Computed values

Task: estimate the r2SCAN meta-GGA result for an Ar interstitial in sellaite (magnesium fluoride) (remark: this charge state isn't settled).
Answer: distance from the Ar atom to its nearest neighbour, F (charge +2) 2.16 Å